First-principles data

PET-MAD-S 1.6 (machine-learned potential) gives a neutral Al-on-Sc antisite in MgSc2Al9 (P4/mmm) (48-atom cell, from the pure elements) a defect formation enthalpy ΔH_f of 2.2 eV.